Simulation summary

r²SCAN gives Pt2Zn (Pnma) an interband ε2 at 0.5 eV of 86, an interband ε2 at 0.75 eV of 63, an interband ε2 at 1 eV of 53, an interband ε2 at 1.25 eV of 52, an interband ε2 at 1.5 eV of 45 and an interband ε2 at 2 eV of 27.
r²SCAN predicts that Ca5Ag3 (P63/mcm) has an interband ε2 at 0.5 eV of 77, an interband ε2 at 0.75 eV of 47, an interband ε2 at 1 eV of 39, an interband ε2 at 1.25 eV of 26, an interband ε2 at 1.5 eV of 14 and an interband ε2 at 2 eV of 5.4.
r²SCAN gives orthorhombic NbNiAs₂ (Pnma, #62) an interband ε2 at 3 eV of 16 and an interband ε2 at 5 eV of 14.
r²SCAN predicts that TaNb2Mn (P4/mmm) has an interband ε2 at 3 eV of 18 and an interband ε2 at 5 eV of 15.
r²SCAN predicts that tetragonal LaZnIn₃ (I-4m2, #119) has an interband ε2 at 3 eV of 15 and an interband ε2 at 5 eV of 5.7.
r²SCAN gives orthorhombic Ir₄CuB₃ (Pmmm, #47) an interband ε2 at 3 eV of 17 and an interband ε2 at 5 eV of 10.
r²SCAN predicts that tetragonal MgAg₂Ga₂ (I4/mmm, #139) has an interband ε2 at 3 eV of 8.0 and an interband ε2 at 5 eV of 2.6.
r²SCAN gives tetragonal Zn₅Al₂ (P4/mbm, #127) an interband ε2 at 3 eV of 9.3 and an interband ε2 at 5 eV of 1.9.
r2SCAN+rVV10 predicts that orthorhombic YAlC (Cmcm, #63) has an interband ε2 at 3 eV of 13 and an interband ε2 at 5 eV of 7.7.
r²SCAN predicts that tetragonal ScGeSe (P4/nmm, #129) has an interband ε2 at 0.5 eV of 19, an interband ε2 at 0.75 eV of 16, an interband ε2 at 1 eV of 9.8, an interband ε2 at 1.25 eV of 7.3, an interband ε2 at 1.5 eV of 12 and an interband ε2 at 2 eV of 8.2.
r²SCAN gives Zr7Bi2 (P-62m) an interband ε2 at 3 eV of 15 and an interband ε2 at 5 eV of 11.
r²SCAN predicts that La6Rh2In (C2/m) has an interband ε2 at 3 eV of 12 and an interband ε2 at 5 eV of 7.3.